First-principles data

HSE06 hybrid DFT gives a Ga atom (bonded to 1 H at 1.56 Å and 3 As at 2.47 to 2.48 Å; 1.0 Å into the GaAs from the interface) in a stack of HfO2 on (110)-oriented GaAs (remark: one small model of the interface) an IAO-derived net atomic charge q(Ga) in the ground state of 0.05 e.
HSE06 hybrid DFT predicts that a Ga atom (bonded to 4 N at 1.94 to 1.97 Å; 5.8 Å into the Al0.25Ga0.75N from the interface at the metal face (0001) of Al0.25Ga0.75N) in a stack of Si3N4/Al0.25Ga0.75N (polar faces) (remark: one small model of the interface) has an IAO-derived net atomic charge q(Ga) in the ground state of 0.85 e.
HSE06 hybrid DFT predicts that a Ga atom (bonded to 4 O at 1.80 to 1.92 Å; 1.0 Å into the β-Ga2O3 from the interface) in a stack of amorphous SiO2 on β-Ga2O3(001) (remark: one small model of the interface) has an IAO-derived net atomic charge q(Ga) in the ground state of 1.17 e.
HSE06 hybrid DFT gives a Ga atom (bonded to 1 H at 1.58 Å, 1 O at 1.93 Å and 2 As at 2.41 to 2.44 Å; 0.8 Å into the GaAs from the interface) in a stack of Al2O3 on Ga-terminated GaAs(001) (remark: one small model of the interface) an IAO-derived net atomic charge q(Ga) in the ground state of 0.43 e.
HSE06 hybrid DFT gives a Ga atom (bonded to 4 As at 2.46 Å; 0.7 Å into the Al0.25Ga0.75As from the interface) in a stack of pseudomorphic Al0.25Ga0.75As on GaAs(001) (remark: one small model of the interface; the alloy is an ordered stand-in) an IAO-derived net atomic charge q(Ga) in the ground state of 0.09 e.
HSE06 hybrid DFT predicts that a Ga atom (bonded to 4 N at 1.95 to 1.96 Å; 3.4 Å from the defect's centre; 4.2 Å into the Al0.25Ga0.75N from the interface at the Ga face (0001) of GaN) at interstitial H (charge +1; 5.4 Å into the Al0.25Ga0.75N from the interface at the Ga face (0001) of GaN) in a stack of pseudomorphic Al0.25Ga0.75N on GaN(0001) (remark: one small model of the interface; the alloy is an ordered stand-in) has an IAO-derived net atomic charge q(Ga) in the ground state of 0.86 e.
HSE06 hybrid DFT gives a Ga atom (bonded to 5 O at 1.89 to 2.03 Å; 2.1 Å from the defect's centre; 2.5 Å into the amorphous InGa3Zn2O8 from the interface) at an O vacancy (charge 0; 2.5 Å into the amorphous InGa3Zn2O8 from the interface) in a stack of amorphous HfO2/amorphous InGa3Zn2O8 heterostructure (remark: one small model of the interface) an IAO-derived net atomic charge q(Ga) in the ground state of 0.86 e.
HSE06 hybrid DFT gives a Ga atom (bonded to 3 O at 1.85 to 1.98 Å and 1 Zn at 2.48 Å; 5.2 Å from the defect's centre; 1.1 Å into the amorphous In3GaZn2O8 from the interface) at an O vacancy with added H (charge +1; 0.4 Å into the amorphous HfO2 from the interface) in a stack of amorphous HfO2/amorphous In3GaZn2O8 heterostructure (remark: one small model of the interface; atoms move off their sites; the passivant doesn't stay bonded at the defect) an IAO-derived net atomic charge q(Ga) in the ground state of 0.31 e.
HSE06 hybrid DFT gives a Ga atom (bonded to 4 P at 2.39 Å; 7.8 Å into the In0.5Ga0.5P from the interface) in a stack of In0.5Ga0.5P grown pseudomorphically on GaAs(001) (remark: one small model of the interface; the alloy is an ordered stand-in) an IAO-derived net atomic charge q(Ga) in the ground state of 0.16 e.
HSE06 hybrid DFT predicts that a Ga atom (bonded to 1 H at 1.82 Å and 4 N at 1.97 to 2.02 Å; bonded to the added H; 5.8 Å into the GaN from the interface at the Ga face (0001) of GaN) at interstitial H (charge -1; 5.2 Å into the GaN from the interface at the Ga face (0001) of GaN) in a stack of SiO2/GaN (polar faces) (remark: one small model of the interface) has an IAO-derived net atomic charge q(Ga) in the ground state of 0.82 e.
HSE06 hybrid DFT gives a Ga atom (bonded to 1 H at 1.55 Å, 1 O at 1.91 Å and 2 As at 2.46 to 2.58 Å; 0.5 Å into the In0.5Ga0.5As from the interface) in a stack of Al2O3-covered, cation-terminated In0.5Ga0.5As(001) (remark: one small model of the interface; the alloy is an ordered stand-in) an IAO-derived net atomic charge q(Ga) in the ground state of 0.43 e.
HSE06 hybrid DFT predicts that a Ga atom (bonded to 4 As at 2.49 Å; 8.1 Å into the In0.5Ga0.5As from the interface) in a stack of pseudomorphic In0.5Al0.5As on In0.5Ga0.5As(001) (remark: one small model of the interface; the alloy is an ordered stand-in) has an IAO-derived net atomic charge q(Ga) in the ground state of 0.11 e.